First-principles data

Within GW (G0W0@r2SCAN), Al₁₀Si₂O₁₉ [Pm] is found to have a calculated band gap of 7.6 eV.
Within HSE, ternary skutterudite Co₂Ge₃Se₃ is found to have a calculated band gap of 1.1 eV.
Within HSE, CsCoMo₂O₈ [C2/m] is found to have a calculated band gap of 3.9 eV.
Within HSE, vanadium dioxide [Pca2₁] is found to have a calculated band gap of 2.1 eV. In experiments on VO2 (P21/c), the band gap is 0.7 eV (300 K).
Within HSE, RbK(OH)Cl [P2₁/m] is found to have a calculated band gap of 5.4 eV.
Within HSE, Ag₂PbSnBr₆ [R3̄] is found to have a calculated band gap of 2.7 eV.
Within HSE, Ba2Ca3Si4 [C2/m] is found to have a calculated band gap of 0.0 eV.
Within HSE, PbNpBr₆ [C2/m] is found to have a calculated band gap of 2.3 eV.
Y4SiSe3 [Cmmm] was studied in HSE, where its calculated band gap equals 0.0 eV.
Within HSE, chromium pentafluoride [P2₁2₁2₁] is found to have a calculated band gap of 3.1 eV.
Within r²SCAN, Ag7TaS6 [Cm] is found to have a calculated band gap of 1.1 eV.
Within r²SCAN, Ti₃Ru₄Sn [Pmmm] is found to have a calculated band gap of 0.0 eV.